Compound, Symmetry, Case, Functional, Remark, Result
beta-Si3N4, P63/m, "Se on N's site, charge -2, spin 1/2, on the N site with 3 Si at a mean 1.74 Å, about C1 symmetry", r2SCAN on HSE06 geometries, this charge is never the stable one, net spin on all the N atoms 0.24 electrons; net spin on all the Se atoms 0.13 electrons; net spin on all the Si atoms 0.62 electrons
C-type yttria, -, "defect pair of a nitrogen dopant on an oxygen site and an yttrium-site vacancy (N_O–V_Y), charge +1, spin 1/2, on the Y site with 6 O at a mean 2.28 Å, about C1 symmetry", DD-PBE0 on HSE06 geometries, -, net spin on all the N atoms 0.66 electrons; net spin on all the O atoms 0.32 electrons; net spin on all the Y atoms 0.02 electrons